Q: What does r²SCAN+U give for CeCr$_{2}$VO$_{6}$ in R3, No. 146?
A: The nearest-neighbour bond length d(Cr–O) is 1.97 Å, the nearest-neighbour bond length d(V–O) is 2.06 Å and the nearest-neighbour bond length d(Ce–O) is 2.27 Å.